DFT results

| compound | symmetry | system | theory | result | observed |
|---|---|---|---|---|---|
| InAlAsSb | P3m1 | - | PBEsol | lowest optical phonon frequency at Γ (imaginary shown as negative) 34.64 cm^-1 | - |
| ZnCd2CuO4 | P3m1 | - | MACE-MPA-0 (machine-learned potential) | lowest optical phonon frequency at Γ (imaginary shown as negative) 33.62 cm^-1 | - |
| Al2In4P5As | Pm | - | PET-OMAD-S (machine-learned potential) | lowest optical phonon frequency at Γ (imaginary shown as negative) 47.58 cm^-1 | - |
| CuNa3Cl4 | P-43m | in the Na3CuBr4 lattice | PBE | lowest optical phonon frequency at Γ (imaginary shown as negative) 37.51 cm^-1; mean clamped-ion dielectric constant 2.385 | - |
| cubic perovskite ZrSrO3 | - | - | r²SCAN | lowest optical phonon frequency at Γ (imaginary shown as negative) -56.55 cm^-1 | - |
| ordered Ga0.5Al0.5P | R3m | - | MACE-MPA-0 (machine-learned potential) | lowest optical phonon frequency at Γ (imaginary shown as negative) 93.87 cm^-1 | - |
| NbTaK2O6 | P4/mmm | - | PBEsol | lowest optical phonon frequency at Γ (imaginary shown as negative) -172.5 cm^-1; mean clamped-ion dielectric constant 6.019; long-wavelength refractive index n∞ averaged over polarisation directions 2.454 | KTa0.5Nb0.5O3 (alloy): refractive index = 2.275 (film, at 488 nm) |
| W3TaC2 | P6_3/mmc | - | SevenNet-0 (machine-learned potential) | lowest optical phonon frequency at Γ (imaginary shown as negative) -40.96 cm^-1 | - |
| Fe2CrB3 | Amm2 | - | MACE-MPA-0 (machine-learned potential) | lowest optical phonon frequency at Γ (imaginary shown as negative) 156.3 cm^-1 | - |
| ordered Cd0.5Hg0.5S | P3m1 | -2.4% isotropic strain within the (10-10) plane | PET-OMAD-S (machine-learned potential) | lowest optical phonon frequency at Γ (imaginary shown as negative) 26.62 cm^-1 | - |
| Mg6SeTe5 | Cm | - | PET-MAD-S 1.6 (machine-learned potential) | lowest optical phonon frequency at Γ (imaginary shown as negative) 41.75 cm^-1 | - |
| ordered Ge0.5Si0.5O2 | Cmmm | -0.75% isotropic strain within the (001) plane | PBE | lowest optical phonon frequency at Γ (imaginary shown as negative) 177.9 cm^-1 | - |